PBEsol run on Si defect model 396414 (extra atoms: 2 C, 1 F) finished: energy from the start = 0.49 eV
PBEsol run on polar o-HfO2 (+1 C, +3 Si, −3 Hf), config. 407900 finished: energy from the start = 0.96 eV
PBEsol run on Al2O3: α-Al2O3 with 1 O and 1 H added, in charge state −1, structure 2407b0 finished: energy from the start = -1.19 eV
PBEsol run on Ge: the Ge(001) surface with 3 O and 2 H added, structure d43bf1 finished: energy from the start = 1.13 eV